LDA gives Ga substituting for Al (13-fold site) in Ti6Ir7Al16 (space group Fm-3m) (1 in 16) (remark: doubtful: it includes the strain energy of another functional's geometry) a substitution energy of 0.6 eV.
AM05 gives the S_P defect in Ta₃AsP₂ (space group P6̄m2, no. 187) (on 1 of 8 sublattice sites) (remark: doubtful: it includes the strain energy of another functional's geometry) a substitution energy of -0.1 eV.
HSE06 gives the Bi_Ti defect in magnesium dititanate (space group C2/c, no. 15) (on 1 of 12 sublattice sites) a substitution energy of 8.4 eV.
PBEsol gives the Al_Ga defect (site 2 of 2) in manganese gallate (space group I4̄, no. 82) (on 1 of 10 sublattice sites) a substitution energy of -2.8 eV.
PET-OMat-S (machine-learned potential) predicts that the Ni_Zn defect (site 1 of 4) in Ir₂AgZn₉ (space group P4/mmm, no. 123) (on 1 of 36 sublattice sites) has a substitution energy of -0.2 eV.
PBEsol gives Ga substituting for Si in UNi2Si2 (space group Fmmm) (1 in 12) a substitution energy of 1.1 eV.
GAM predicts that the Ta_Nb defect in NbSi₄C₅ (space group P3m1, no. 156) (on 1 of 7 sublattice sites) (remark: doubtful: it includes the strain energy of another functional's geometry) has a substitution energy of -0.1 eV.
r2SCAN predicts that the Cs_Fr defect in FrScSe₂ (space group P6₃/mmc, no. 194) (on 1 of 8 sublattice sites) has a substitution energy of -0.2 eV.
r2SCAN gives the Pb_Ga defect in TiCoPdGa (space group I4̄m2, no. 119) (on 1 of 8 sublattice sites) a substitution energy of 2.1 eV.
LDA predicts that Ti substituting for In in phi-AgIn2 (space group I4/mcm) (1 in 16) (remark: doubtful: it includes the strain energy of another functional's geometry) has a substitution energy of 0.7 eV.
LDA predicts that the Al_B defect (6-fold site) in iron tetraboride (space group Pnnm, no. 58) (on 1 of 32 sublattice sites) (remark: doubtful: it includes the strain energy of another functional's geometry) has a substitution energy of 2.6 eV.
PBEsol gives the O_N defect in LaNiSiN (space group P4/nmm, no. 129) (on 1 of 8 sublattice sites) a substitution energy of -2.6 eV.
r2SCAN gives the Ga_Sn defect (site 1 of 2) in La₁₂InSn₃ (space group P4/mmm, no. 123) (on 1 of 6 sublattice sites) a substitution energy of 0.9 eV.
r2SCAN gives Bi substituting for S (site 1 of 2) in Sc2S3 (space group Fddd) (1 in 24) a substitution energy of 4.1 eV.
r2SCAN predicts that the H_O defect (site 3 of 4) in barium tellurate (space group P2₁/c, no. 14) (on 1 of 32 sublattice sites) has a substitution energy of 3.6 eV.
HSE06 gives the Al_Ga defect in In₂GaSb₃ (space group P2₁, no. 4) (on 1 of 4 sublattice sites) (remark: doubtful: it includes the strain energy of another functional's geometry) a substitution energy of -0.1 eV.
r2SCAN gives the Ga_Zn defect in YPdZn (space group P31m, no. 157) (on 1 of 9 sublattice sites) a substitution energy of -0.5 eV.
r2SCAN predicts that the Bi_Cr defect in MgCrO₃ (space group R3̄, no. 148) (on 1 of 8 sublattice sites) has a substitution energy of 3.3 eV.
r2SCAN predicts that the Nb_Cr defect in A15 trichromium silicide (on 1 of 24 sublattice sites) has a substitution energy of 0.3 eV.
PBEsol predicts that the Cr_Al defect in Cr3Si-type triniobium aluminide (on 1 of 16 sublattice sites) has a substitution energy of 0.6 eV.
MACE-MPA-0 (machine-learned potential) predicts that the O_N defect in MgTaN₂ (space group I4₁/amd, no. 141) (on 1 of 16 sublattice sites) has a substitution energy of -2.0 eV.
MACE-MPA-0 (machine-learned potential) gives the P_B defect (3-fold site) in TaMn₂B₄ (space group Immm, no. 71) (on 1 of 20 sublattice sites) a substitution energy of 2.5 eV.
AM05 gives the Cd_Ag defect in silver nitrate (space group P2₁2₁2, no. 18) (on 1 of 8 sublattice sites) (remark: doubtful: it includes the strain energy of another functional's geometry) a substitution energy of -0.3 eV.
PBEsol gives the Mg_Ti defect (site 2 of 4) in Ti₇CuAl₆ (space group P2/m, no. 10) (on 1 of 14 sublattice sites) a substitution energy of 0.9 eV.
r2SCAN+SOC predicts that the Mo_Zr defect (site 2 of 2) in SrHfZr₂N₄ (space group R3m, no. 160) (on 1 of 8 sublattice sites) (remark: doubtful: it includes the strain energy of another functional's geometry) has a substitution energy of 3.2 eV.
LDA predicts that the Pb_In defect (site 4 of 4) in In₇As₅Sb₂ (space group I4̄m2, no. 119) (on 1 of 14 sublattice sites) (remark: doubtful: it includes the strain energy of another functional's geometry) has a substitution energy of 1.1 eV.
LDA gives the Sb_Bi defect in BaMn₂Bi₂ (space group I4/mmm, no. 139) (on 1 of 10 sublattice sites) (remark: not the ground state; doubtful: it includes the strain energy of another functional's geometry) a substitution energy of -0.5 eV.
PBEsol predicts that the W_Si defect in zinc silicate-II (on 1 of 4 sublattice sites) has a substitution energy of 5.5 eV.
BLYP predicts that Au substituting for Ru in SrRu2GeAs (space group I4mm) (1 in 10) (remark: doubtful: it includes the strain energy of another functional's geometry) has a substitution energy of 0.5 eV.
r2SCAN predicts that the Cu_Ir defect in Mo₃Ir (space group Pm3̄n, no. 223) (on 1 of 8 sublattice sites) has a substitution energy of 0.9 eV.
PET-MAD-S 1.6 (machine-learned potential) predicts that the Pb_P defect in Ru₂As₃P (space group Pm, no. 6) (on 1 of 4 sublattice sites) has a substitution energy of 2.1 eV.
LDA gives the Sn_Al defect (2-fold site) in BaNi₂Al₉ (space group P6/mmm, no. 191) (on 1 of 18 sublattice sites) (remark: doubtful: it includes the strain energy of another functional's geometry) a substitution energy of 1.1 eV.